{"formula": "Pt8Y3Ca", "sg": "P3m1, no. 156", "xc": "DFT-r2SCAN", "E_f [eV/atom]": -1.1}